Simulation summary

- zero-bias MIM junction of FE Hf0.5Zr0.5O2(001) (Pca2_1) with W(110) on both sides, 8 cation planes thick, ordered alloy, bcc W strained to fit the film, abrupt single-domain model, polarization counted from cubic fluorite, with 1/2 O removed for each outermost cation at its top interface, polarized toward the top interface, at the interface that the polarization points toward: r²SCAN+rVV10 (remark: not checked against measurements; the film reconstructed here) areal number density of film O to electrode W contacts 5.0 per nm², min. contact length (film O to electrode W) 2.12 Å, average length of interfacial contacts between O atoms of the film and W atoms of the electrode 2.17 Å, areal number density of film Zr to electrode W contacts 15.1 per nm², min. contact length (film Zr to electrode W) 2.69 Å, average length of interfacial contacts between Zr atoms of the film and W atoms of the electrode 3.18 Å